Relaxed structures from a DFT study of interstitial H near the interface of amorphous Al2O3 on amorphous Si3N4

They can include metastable forms and reference structures, such as a clean host or a free molecule. Learned potentials proposed many of the starting structures, and made any amorphous part.

A periodic cell (Al104HN144O156Si108, charge -1), relaxed in HSE06:
513
Lattice="11 11 0 -11 11 0 0 0 22.616" pbc="T T T"
Si 0.899 6.284 0.169
Si -5.2 12.132 0.229
Si 5.871 12.136 0.198
N -4.431 13.676 0.212
N 6.676 13.673 0.186
Si 0.876 17.178 0.154
N 4.522 4.864 0.269
O 0.098 15.722 0.258
N 4.542 15.807 0.255
N 0.114 10.243 0.441
N -0.269 12.925 0.424
N 0.132 21.249 0.366
N -0.302 1.973 0.518
O 0.034 18.515 0.503
O -0.014 7.547 0.58
Si -0.891 8.916 0.728
Al -9.017 9.902 0.747
Al 1.998 9.896 0.73
Si 6.033 15.194 0.724
Si -0.837 19.905 0.67
N 2.286 3.248 0.803
N 2.292 14.211 0.78
Si -5.014 15.197 0.756
Si 0.576 3.443 0.911
Al -2.25 2.345 0.972
Al -2.21 13.359 0.959
O 8.61 11.539 1.112
O -2.411 11.562 1.102
Si -7.86 12.744 1.064
Si 3.184 12.735 1.063
N 2.198 6.045 1.209
N 2.209 17.014 1.176
Si 3.167 4.626 1.286
N 6.885 9.129 1.348
N -9.068 11.626 1.336
N 1.976 11.609 1.309
Si 3.167 15.601 1.267
Si 3.312 7.329 1.417
N -4.102 9.126 1.398
Si 3.303 18.307 1.412
Si 0.241 0.603 1.455
Si 0.311 11.658 1.513
N -2.205 6.034 1.682
N -2.233 17.025 1.654
N -4.947 11.568 1.808
N 6.092 11.588 1.791
N -8.522 8.671 2.022
N 2.489 8.696 2.012
Si -3.515 10.703 1.989
Si 7.503 10.679 1.969
H 0.169 3.878 2.232
N -1.487 19.98 2.235
N -4.57 4.654 2.325
N -1.518 9.005 2.277
N -4.575 15.665 2.334
N -6.312 6.988 2.399
N 4.692 7.007 2.392
Si -5.151 8.335 2.532
Si 5.855 8.355 2.504
N -6.969 12.875 2.539
N 4.042 12.864 2.545
Si -2.347 7.49 2.631
Si -2.348 18.493 2.59
N -2.215 3.151 2.703
Si -2.866 4.741 2.669
N -2.18 14.158 2.679
Si -2.86 15.74 2.658
N 3.685 4.498 2.979
Si -6.134 11.393 3.046
Si 4.92 11.409 3.026
N 3.682 15.472 2.964
N -0.083 0.288 3.121
N -6.171 9.574 3.139
N 4.829 9.6 3.11
N -0.079 11.325 3.144
Si 5.104 5.467 3.17
Si 5.101 16.444 3.156
N -3.913 7.465 3.346
N 7.088 7.487 3.324
Si -7.816 9.276 3.453
Si 3.186 9.309 3.454
Si -1.314 10.147 3.592
Si 9.697 10.114 3.567
N -2.917 10.799 3.637
N 8.081 10.754 3.629
Si -7.631 13.94 3.707
Si 3.368 13.931 3.711
N -8.139 10.95 3.879
N 2.829 10.956 3.9
N 1.68 2.509 3.972
Si -9.672 11.828 4.003
N 1.68 13.511 3.972
N -1.549 18.204 4.04
N -1.515 7.219 4.056
Si 1.324 11.844 4.061
N 0.355 15.934 4.128
N 0.368 4.949 4.185
Si -2.156 3.108 4.446
Si -2.148 14.111 4.434
N -2.578 15.968 4.442
N -2.579 4.977 4.458
N -5.398 11.727 4.544
N 5.613 11.721 4.543
Si -0.866 5.828 4.716
Si -3.772 6.431 4.714
Si -0.863 16.821 4.685
Si -3.753 17.453 4.692
N -5.308 5.633 4.785
N -5.295 16.659 4.787
Si 0.707 3.564 4.992
Si -3.795 11.45 4.972
Si 7.219 11.43 4.964
Si 0.703 14.575 4.973
N -8.252 8.805 5.116
N 2.755 8.806 5.113
N -0.973 9.518 5.164
N -0.968 20.5 5.152
N -3.324 13.2 5.294
N 7.678 13.185 5.301
N -6.978 13.803 5.341
N 4.019 13.79 5.344
N -0.775 2.803 5.5
N -0.772 13.802 5.494
Si -1.677 7.989 5.593
Si -8.284 10.507 5.574
Si 2.713 10.502 5.591
N -9.84 11.241 5.645
Si -1.674 18.979 5.578
N 1.159 11.251 5.69
Si -6.114 12.402 5.892
Si 4.891 12.391 5.892
N -3.377 7.483 5.994
N -3.37 18.486 5.99
N -0.763 6.7 6.231
N -0.749 17.69 6.204
N -3.798 10.317 6.34
N 7.207 10.316 6.343
Si -0.12 21.421 6.335
Si 5.2 5.539 6.411
Si -0.128 10.427 6.359
Si 5.192 16.527 6.412
N 1.498 3.722 6.521
Si 2.948 7.842 6.48
N 1.491 14.73 6.511
Si 2.95 18.842 6.479
N -7.195 11.292 6.611
N 3.81 11.286 6.619
Si 3.169 3.448 6.689
N -6.376 7.237 6.718
N 4.624 7.247 6.718
Si 3.161 14.44 6.69
Si -3.825 13.913 6.808
Si 7.172 13.902 6.81
N 3.784 4.966 7.044
N 9.745 11.508 7.042
N 3.78 15.955 7.049
Si -3.821 8.677 7.082
Si 7.185 8.677 7.083
N -1.263 11.516 7.054
Si -0.969 2.173 7.166
N 1.841 6.742 7.237
N -4.956 12.648 7.179
N 6.038 12.643 7.184
Si -0.967 13.179 7.169
N 1.844 17.738 7.231
N -4.721 15.391 7.257
N 6.274 15.382 7.258
Si -2.64 10.703 7.541
Si 8.368 10.7 7.541
Si 0.162 6.515 7.581
N 0.445 9.431 7.624
Si 0.164 17.512 7.566
N 0.451 20.431 7.61
N -2.217 9.007 7.668
N 8.784 9.004 7.674
N -2.384 2.883 7.82
N -7.807 8.985 7.837
N 3.186 8.989 7.838
N -2.382 13.89 7.822
Si 0.876 3.929 8.138
N -7.501 13.533 8.119
N 3.486 13.53 8.126
Si 0.875 14.93 8.134
Si 2.935 5.844 8.239
Si -6.443 7.998 8.239
Si 4.556 8.008 8.238
Si -7.476 11.839 8.21
Si 3.527 11.837 8.219
Si 2.932 16.841 8.238
N 0.246 2.387 8.47
N -0.304 5.079 8.477
N 0.251 13.388 8.476
N -0.308 16.079 8.467
N -4.816 8.428 8.557
N 6.181 8.438 8.558
Si -0.842 8.869 8.618
Si -9.173 9.655 8.623
Si 1.824 9.658 8.633
Si -0.834 19.869 8.611
N -8.957 11.325 8.808
N 2.046 11.326 8.822
Si -4.742 12.121 8.817
Si 6.261 12.119 8.821
N -0.333 7.374 8.977
N -3.393 11.052 9.047
N 7.614 11.055 9.046
Si -4.967 15.075 9.027
Si 6.029 15.071 9.029
N -0.318 18.374 8.966
N 2.148 4.605 9.07
N 2.145 15.604 9.071
N 3.822 6.892 9.387
N -6.234 11.485 9.366
N 4.768 11.489 9.378
N 3.821 17.882 9.387
Si -2.717 3.255 9.474
Si -2.716 14.255 9.48
Si 3.262 3.434 9.585
N -3.506 4.822 9.582
N -4.304 13.56 9.565
N 6.696 13.559 9.567
Si 3.257 14.434 9.593
N -3.503 15.821 9.585
Si 1.182 1.54 9.667
Si 1.184 12.543 9.682
Si -0.414 17.039 9.948
Si -0.415 6.039 9.957
N -1.086 9.8 9.973
N -6.337 15.32 9.997
N 4.662 15.311 10.009
N -1.083 20.798 9.969
Si -4.807 8.444 10.292
Si 6.193 8.454 10.293
N 1.604 9.157 10.268
N 1.607 20.155 10.259
Si -2.619 10.336 10.432
Si 8.387 10.34 10.432
N 2.333 2.453 10.614
N 2.335 13.457 10.636
Al -7.93 8.124 10.695
Al 3.071 8.131 10.695
N -1.655 3.082 10.808
O -4.705 6.756 10.848
O 6.301 6.764 10.841
N -6.299 9.107 10.83
N 4.702 9.118 10.846
N -1.658 14.082 10.82
Si -3.342 5.745 10.905
O -1.785 6.169 10.93
Si -6.416 10.85 10.934
Si -3.333 16.754 10.902
O -1.785 17.199 10.913
Si 0.302 21.057 10.948
N 0.272 0.843 10.963
Al 4.572 5.822 11.031
Si 0.297 10.056 10.957
Si 4.586 10.863 10.951
N 0.27 11.844 10.975
Al 4.564 16.814 11.04
O 0.725 5.952 11.067
O 0.712 16.916 11.071
N -3.522 9.052 11.202
N 7.476 9.063 11.202
Si -1.157 1.613 11.556
Si -1.164 12.609 11.564
N -2.349 11.442 11.665
N 8.654 11.449 11.665
O 3.441 6.917 11.943
O -7.741 11.113 11.912
O 3.262 11.128 11.934
O 3.434 17.906 11.943
N -5.316 11.425 12.111
N 5.684 11.446 12.132
Al -8.351 12.762 12.29
Al 2.658 12.777 12.321
Al -1.773 4.026 12.398
O -3.344 4.983 12.442
O -0.016 9.601 12.431
Al -1.772 15.012 12.423
O -3.327 15.997 12.44
O -0.011 20.606 12.422
O 4.973 5.181 12.79
Al 0.939 5.82 12.766
O 4.96 16.197 12.828
Al 0.94 16.811 12.772
Al -3.642 11.311 12.888
Al 7.366 11.321 12.897
Al -3.687 8.47 12.985
Al 7.303 8.476 12.982
O -7.005 13.771 13.034
O 3.994 13.785 13.105
O -1.168 2.351 13.166
O -0.442 4.735 13.229
O -1.191 13.335 13.178
O 1.981 4.449 13.315
O -0.431 15.711 13.26
Al -6.246 10.242 13.389
Al 4.761 10.253 13.407
Al -5.655 12.759 13.409
Al 5.357 12.771 13.443
O 1.991 15.46 13.374
Al -6.686 7.244 13.476
O -4.817 7.245 13.49
Al 4.301 7.275 13.473
O 6.162 7.253 13.477
O 1.426 1.713 13.677
O 1.129 7.199 13.733
Al -1.064 9.735 13.728
O 1.43 12.72 13.72
O 1.113 18.208 13.707
Al -1.062 20.722 13.716
Al -4.496 5.5 13.843
O -2.113 8.274 13.818
Al -4.503 16.505 13.822
O -2.123 19.272 13.806
Al 0.602 3.367 13.871
Al 3.68 4.41 13.887
O -7.053 8.858 13.885
O 3.933 8.881 13.916
O -4.378 9.856 13.897
O 6.622 9.861 13.9
O -3.921 12.792 13.901
O 7.094 12.793 13.928
Al 0.631 14.377 13.929
Al 3.683 15.425 13.971
O 8.747 10.914 14.245
O -2.262 10.917 14.251
O -6.499 11.595 14.47
O 4.495 11.601 14.493
O 3.795 6.181 14.758
Al -2.218 12.723 14.834
O 3.816 17.188 14.802
O 0.277 9.87 14.902
Al 8.822 12.714 14.862
O 0.266 20.86 14.892
Al 0.873 8.202 15.045
Al -10.005 11.541 15.019
Al 0.89 19.201 15.034
O -3.116 5.969 15.101
Al 0.993 11.548 15.063
O -5.027 15.302 15.147
O -3.132 16.981 15.087
O 5.977 15.295 15.177
Al -2.175 7.427 15.419
Al -2.178 18.428 15.41
O -2.224 3.411 15.532
O -2.263 14.428 15.493
O 0.538 3.596 15.627
O 3.43 3.688 15.573
Al -3.554 10.268 15.568
Al 7.489 10.267 15.571
O -0.494 1.258 15.687
O -0.516 12.266 15.708
O 0.551 14.575 15.703
O 3.403 14.702 15.696
O -0.467 7.389 15.988
O -8.648 11.12 16.024
O -0.471 18.396 15.969
O 2.347 11.143 16.107
Al -3.495 4.563 16.208
Al 3.088 6.747 16.233
O 2.186 8.275 16.225
Al -6.778 11.262 16.189
Al 4.29 11.284 16.213
Al -3.538 15.587 16.196
O 2.213 19.32 16.186
O -2.894 8.781 16.336
O 8.098 8.764 16.336
Al 3.106 17.801 16.268
O 6.054 10.71 16.449
O -2.878 11.874 16.414
O 8.198 11.856 16.44
O -5.008 10.666 16.458
Al -6.049 14.478 16.49
Al 4.977 14.48 16.537
Al 2.004 3.873 16.583
O 1.769 5.644 16.64
O 1.748 16.711 16.586
Al -0.888 3.524 16.692
Al -0.945 14.575 16.656
Al 1.971 14.96 16.702
O -6.139 12.771 16.868
O 4.912 12.775 16.907
Al 0.186 6.282 17.216
Al 0.157 17.291 17.201
Al 2.363 9.74 17.255
Al -8.769 9.785 17.292
Al -4.421 12.308 17.296
Al 6.661 12.311 17.314
O -1.235 16.187 17.338
O -1.166 5.155 17.377
Al 9.96 11.727 17.354
Al -1.119 11.826 17.351
O -4.232 14.208 17.359
O 6.862 14.18 17.358
O -4.15 5.656 17.602
O 4.152 6.83 17.623
O 4.009 10.132 17.593
O -7.093 10.166 17.613
O -4.228 16.679 17.562
O 4.166 17.792 17.673
O -1.24 2.422 18.026
O -1.445 10.209 18.049
O -1.473 13.493 17.955
O 1.711 3.096 18.067
O 9.532 10.151 18.105
O -10.389 11.498 18.144
O -6.516 15.194 18.075
O 4.612 15.154 18.136
Al 5.834 6.983 18.224
Al 8.199 8.939 18.247
Al -2.8 8.952 18.228
Al -5.137 6.937 18.262
O -4.65 8.586 18.293
O 6.353 8.614 18.306
O 1.479 14.44 18.316
O 0.445 11.869 18.358
O 1.38 9.397 18.622
Al -5.618 10.08 18.599
O 1.316 20.078 18.581
Al 5.444 10.125 18.652
O 0.88 6.606 18.809
O -2.03 7.428 18.822
O -4.326 11.371 18.828
Al 6.401 15.276 18.777
Al -4.758 15.352 18.759
O 0.801 17.342 18.822
O -2.063 18.407 18.824
O 6.751 11.389 18.859
Al 1.47 1.707 19.189
Al 3.632 6.2 19.241
Al -0.048 10.364 19.283
Al 3.682 17.176 19.318
Al -1.864 5.727 19.389
Al 1.467 12.934 19.428
Al -1.836 16.735 19.38
Al 0.051 21.175 19.37
Al -1.849 14.127 19.531
Al -7.107 14.347 19.584
O -3.138 15.456 19.605
O -3.046 4.444 19.68
O 3.258 12.795 19.701
Al 4.074 14.351 19.685
Al -1.246 2.941 19.752
O -0.528 4.604 19.794
O 5.336 6.122 19.812
O -7.791 12.764 19.764
O -0.692 15.419 19.77
O 2.781 4.797 19.94
O -5.616 6.141 19.869
O 3.145 7.746 19.938
Al 1.342 8.02 19.85
Al 1.088 15.765 19.91
Al 1.278 18.724 19.867
O 2.958 15.744 19.983
O 3.09 18.662 20.031
Al 1.048 5.251 20.064
O 7.966 9.398 20.128
O -2.989 9.454 20.059
O -6.48 10.119 20.147
O 4.532 10.184 20.171
O 5.769 14.348 20.197
O -5.404 14.434 20.174
Al -3.149 11.285 20.295
Al 8.008 11.268 20.306
O -2.975 13.079 20.346
O 0.278 2.333 20.404
O -0.149 8.862 20.378
O 8.319 13.054 20.403
O -0.131 19.647 20.422
O 9.846 11.102 20.486
O -9.529 11.206 20.524
O -1.243 11.319 20.453
Al -1.779 8.195 20.589
Al -1.791 19.139 20.613
O 1.377 11.534 20.692
O 1.033 14.133 20.928
Al -7.682 11.283 20.951
Al 3.324 11.354 20.954
O -1.896 6.477 21.096
O -1.926 17.406 21.082
O 1.21 6.617 21.21
Al -6.881 8.674 21.183
Al 4.121 8.707 21.163
Al -3.856 14.402 21.204
Al 7.363 14.362 21.159
O 1.141 17.242 21.163
Al 0.066 0.867 21.499
O -5.072 8.092 21.471
O 5.903 8.079 21.452
Al -0.087 11.529 21.703
Al 5.321 6.338 21.847
O 2.837 9.749 21.841
O -4.274 11.052 21.798
O 6.778 11.068 21.779
Al -5.656 6.331 21.857
O -8.029 9.744 21.97
Al 7.083 9.235 22.126
Al -3.954 9.241 22.197
O -4.176 16.252 22.202
O -2.176 3.778 22.329
O -4.15 5.316 22.251
O -2.135 8.801 22.275
O -2.24 14.703 22.271
O -2.133 19.722 22.289
N -6.84 12.201 22.402
N 4.208 12.197 22.398
Al -2.309 5.525 22.529
O -7.051 7.417 22.504
O 3.906 7.458 22.488
Al -2.286 16.455 22.52
O 0.229 4.801 22.578
Si 0.789 14.249 22.583
